[r2SCAN] L21 SnHfPd2: degree of current spin polarization (negative when minority-spin dominated) = 0.00 %, smallest principal plasma frequency = 4.38 eV, intraband plasma frequency maximised over crystal directions = 4.38 eV, ρλ = 15.7 10⁻¹⁶ Ω m², ρλ figure of merit along the optimum axis = 15.7 10⁻¹⁶ Ω m², ρλ along the worst axis = 15.7 10⁻¹⁶ Ω m²
[r2SCAN] monoclinic Ni3MgP2 (No. 12): fraction of the positive contribution to thermal expansion canceled by modes with negative Grüneisen parameters at 300 K (r2SCAN) = 0.00 %, fully quasi-harmonic mean linear thermal expansivity at T = 300 K computed with r2SCAN = 13.7 ppm/°C, (∂T/∂P)_S at 300 K (r2SCAN) = 3.79 K/GPa
[Kwant, on bands from HSE06 with spin-orbit coupling] inverse spinel magnesium gallium oxide (No. 74) (remark: or less): tunnel diode peak current density JP = -6 log₁₀ of A/cm², tunnelling current at a reverse bias of 0.3 V = -6 log₁₀ of A/cm²
[r2SCAN+rVV10] tetragonal In2GeS (No. 122): net magnetic moment μ = 0.00 μB per atom